Crystal  Symmetry  Theory  Width of the photon-energy range with hyperbolic dispersion [eV]  avg. Im ε<sub>inter</sub> for λ from 800 to 2500 nm
ordered Ba<sub>0.5</sub>Ca<sub>0.5</sub>AgZn  P-3m1  DFT (r2SCAN)  0.00  31
Mg4ZrNb3N8  R-3m  DFT (r2SCAN)  0.56  3.3
intermetallic ScHfAl<sub>2</sub>  Cmmm  DFT (r2SCAN)  0.00  31
alpha-Mg  -  DFT (r2SCAN)  0.00  72
Ba<sub>2</sub>Pd<sub>5</sub>Si<sub>4</sub> (barium palladium silicide)  Cmce  DFT (r2SCAN)  0.00  23
intermetallic Y<sub>2</sub>PdCuAl<sub>4</sub>  Amm2  DFT (r2SCAN)  0.00  29
Ni₆CuB₂  Immm  DFT (r2SCAN)  0.00  59
intermetallic LaPd<sub>4</sub>In<sub>2</sub>Ga  R-3m  DFT (r2SCAN)  0.00  34
intermetallic Y<sub>5</sub>MgAu<sub>6</sub>  Immm  DFT (r2SCAN)  0.00  31
LaYAsS  R3m  r2SCAN+rVV10  0.00  1.5
BaMgRhIn3  Pmma  DFT (r2SCAN)  0.00  30
intermetallic Fe<sub>2</sub>PtAu  P4/mmm  DFT (r2SCAN)  0.00  28
intermetallic Cu<sub>2</sub>Ag<sub>3</sub>Zn<sub>4</sub>  C2/m  DFT (r2SCAN)  0.00  40
intermetallic Sr<sub>2</sub>Pd<sub>5</sub>Sn<sub>4</sub>  Fmmm  DFT (r2SCAN)  0.00  35
Y<sub>2</sub>Zn<sub>3</sub>Ge (yttrium zinc germanide)  Pmm2  DFT (r2SCAN)  0.00  29
Hf2TiZn5  I4/mmm  DFT (r2SCAN)  0.00  36
Co<sub>2</sub>NiSi<sub>2</sub> (cobalt nickel silicide)  Pmma  DFT (r2SCAN)  0.00  30
LaNiNb<sub>2</sub>N<sub>4</sub> (lanthanum nickel niobium nitride)  Cmcm  DFT (r2SCAN)  0.35  11
Sr2Ir4InGa3  P-4m2  DFT (r2SCAN)  0.00  32
intermetallic Sr<sub>2</sub>NiPd<sub>3</sub>Sn<sub>4</sub>  P-4m2  DFT (r2SCAN)  0.00  36
Sc<sub>4</sub>GaSnC<sub>2</sub> (scandium gallium tin carbide)  P-6m2  DFT (r2SCAN)  0.40  16
MgPd<sub>2</sub>As (magnesium palladium arsenide)  Cmcm  DFT (r2SCAN)  0.00  31
La<sub>2</sub>Ni<sub>4</sub>PtGe<sub>3</sub> (lanthanum nickel platinum germanide)  P-4m2  DFT (r2SCAN)  0.00  30
Y3RhIr2Zn3  P-62m  DFT (r2SCAN)  0.00  41